Computed values

Calculations on CsKWF6 [P42/mmc, #131] with PET-MAD-S 1.6 (machine-learned potential) yield a highest Γ-point phonon frequency of the simulation cell of 628.4 cm^-1 and a ΔE relative to the F-43m configuration of -10.87 meV/atom.